HSE06 gives chalcopyrite ZnSiAs2 (I-42d) a complexity factor of the holes in HSE06 of 0.9, a hole mass in HSE06, in the lightest direction of 0.28 mₑ, a hole mass in HSE06, in the heaviest direction of 0.42 mₑ, a least vertical distance from the holes' band to the next, near its edge, in HSE06 of 0.05 eV, an assured complexity factor of the holes in HSE06 of 0.9 and an assured density-of-states mass of the holes in HSE06 of 0.34 mₑ.